Computed values

Calculations on the point defect Fe_Co in B20 CoSi [P2₁3] with DFT (PBEsol) (remark: not checked against measurements) yield a lowest principal value of the force dipole tensor (positive when it dilates the crystal) of 0.1 eV, a middle principal value of the elastic dipole tensor Pij (positive = expands the crystal) of 1.0 eV and a largest principal value of the elastic dipole tensor (positive for lattice expansion) of 1.0 eV.
With r2SCAN meta-GGA, we obtain for a nearest-neighbor V_N–O_N pair in wurtzite AlN [P6₃mc] (minimum-energy geometry along the jump path) (remark: the pair may not be bound; a rival form or path lies close; a doubtful electronic state; not checked against measurements) a P_min (q = +2, EF at VBM), lowest principal value of the elastic dipole tensor Pij (P > 0 for expansion) of -7.4 eV, an intermediate principal component of the defect elastic dipole in charge state +2, Fermi energy at the valence-band maximum, positive for a defect that expands the host of -7.1 eV and a most positive principal value of the elastic dipole tensor for charge state +2, Fermi level pinned at the VBM (positive for an expansive defect) of 9.9 eV.
Calculations on a nearest-neighbor V_O–Si_Hf pair in o-HfO₂ [Pca2₁] (global-minimum configuration found for each charge state) with r2SCAN meta-GGA (remark: not checked against measurements) yield a P_min (q = +2, EF at VBM), lowest principal value of the elastic dipole tensor Pij (P > 0 for expansion) of -11.9 eV, an intermediate principal component of the defect elastic dipole in charge state +2, Fermi energy at the valence-band maximum, positive for a defect that expands the host of -3.4 eV and a most positive principal value of the elastic dipole tensor for charge state +2, Fermi level pinned at the VBM (positive for an expansive defect) of 4.2 eV.
Calculations on the point defect Mnᵢ in cubic diamond (C) (minimum-energy geometry along the jump path) with DFT (PBEsol) (remark: the same calculation in r2SCAN missed its lab check) yield an algebraically smallest eigenvalue of Pij, the elastic dipole tensor, in the 0 charge state (positive if the crystal expands) of 17.7 eV, a P2 (q = 0), elastic dipole tensor eigenvalue with P1 ≤ P2 ≤ P3 (positive for expansion) of 38.0 eV and a highest principal component of the elastic dipole tensor, P_max (charge state 0, positive for expansion of the host) of 76.5 eV.
Calculations on interstitial H in zinc-blende InP [F-43m] (in the lowest form on its migration path) with r2SCAN meta-GGA (remark: this method missed its lab check) yield a P_min (q = +1, EF at VBM), lowest principal value of the elastic dipole tensor Pij (P > 0 for expansion) of 5.1 eV, an intermediate principal component of the defect elastic dipole in charge state +1, Fermi energy at the valence-band maximum, positive for a defect that expands the host of 5.1 eV and a most positive principal value of the elastic dipole tensor for charge state +1, Fermi level pinned at the VBM (positive for an expansive defect) of 7.8 eV.
Calculations on a nearest-neighbor V_Zn–W_In pair in GaInO₄Zn [P2/m] (cations ordered, energetically most favourable configuration at each charge) with HSEsol (remark: the supercell may bias an open shell's anisotropy; not checked against measurements) yield an algebraically smallest eigenvalue of Pij, the elastic dipole tensor, in the 0 charge state (positive if the crystal expands) of -7.1 eV, a P2 (q = 0), elastic dipole tensor eigenvalue with P1 ≤ P2 ≤ P3 (positive for expansion) of -5.8 eV and a highest principal component of the elastic dipole tensor, P_max (charge state 0, positive for expansion of the host) of -1.0 eV.
With HSE06 hybrid DFT, we obtain for a nearest-neighbor Hᵢ–Mg_Ga pair in β-Ga₂O₃ [C2/m] (global-minimum configuration found for each charge state) (remark: not checked against measurements) an algebraically smallest eigenvalue of Pij, the elastic dipole tensor, in the 0 charge state (positive if the crystal expands) of 1.2 eV, a P2 (q = 0), elastic dipole tensor eigenvalue with P1 ≤ P2 ≤ P3 (positive for expansion) of 5.2 eV and a highest principal component of the elastic dipole tensor, P_max (charge state 0, positive for expansion of the host) of 7.6 eV.
With HSE06 hybrid DFT, we obtain for a nearest-neighbor P_Si–N_O pair in α-quartz O₂Si [P3₂21] (global-minimum configuration found for each charge state) (remark: not checked against measurements) an algebraically smallest eigenvalue of Pij, the elastic dipole tensor, in the 0 charge state (positive if the crystal expands) of -2.8 eV, a P2 (q = 0), elastic dipole tensor eigenvalue with P1 ≤ P2 ≤ P3 (positive for expansion) of -1.0 eV and a highest principal component of the elastic dipole tensor, P_max (charge state 0, positive for expansion of the host) of 0.4 eV.